Computed values

Within r2SCANh, Bi1 Lu1 O4 (P42_12) is found to have a theoretical bandgap energy of 2.02 eV.
Al1 Se2 Y4 (R-3m) was studied in r2SCAN meta-GGA, where its G equals 30 GPa and its Young's modulus (Y) equals 79 GPa.
Within r2SCAN meta-GGA, Ir1 Mg1 O4 (Cmmm) is found to have a net spin moment of 0.17 μB/atom.
Ga1 Pt1 Zr4 (P4/mcc) was studied in r2SCAN meta-GGA, where its G equals 30 GPa and its Young's modulus (Y) equals 85 GPa.
Within r2SCAN meta-GGA, Fe2 Ir1 (P4/mmm) is found to have a density ρ of 12.95 g/cm^3, an E_compound − E_competing phases of 33 meV per atom, a cohesive energy (E_coh) of 5.63 eV/atom and a DOS at EF of 0.40 per eV per atom.
Within r2SCAN meta-GGA, Mo4 N3 (P6_3/mmc) is found to have a density ρ of 9.28 g/cm^3, an E_compound − E_competing phases of 40 meV per atom, a cohesive energy (E_coh) of 5.70 eV/atom and a DOS at EF of 0.44 per eV per atom.
Au1 Na2 (I4/mcm) was studied in r2SCAN meta-GGA, where its net spin moment equals 0.00 μB/atom.
Within r2SCAN+U+rVV10, the dittmarite-type KMnPO4·H2O (120) surface is found to have an E_surf of 0.60 J m⁻².
Within r2SCAN meta-GGA, the (130) face of koutekite (Cu5As2) is found to have an E_surf of 0.76 J m⁻².
Within r2SCAN meta-GGA, CuBSeS (I212121) is found to have a density ρ of 4.99 g/cm^3, an E_compound − E_competing phases of 37 meV per atom and a cohesive energy (E_coh) of 4.20 eV/atom.
Within DFT (PBEsol), S4 V5 (I4/m) is found to have a density ρ of 5.21 g/cm^3, an E_compound − E_competing phases of -60 meV per atom and a DOS at EF of 0.60 per eV per atom.
the ordered BeSn0.5Ge0.5P2 (110) surface (I-4) was studied in r2SCAN meta-GGA, where its E_surf equals 1.04 J m⁻².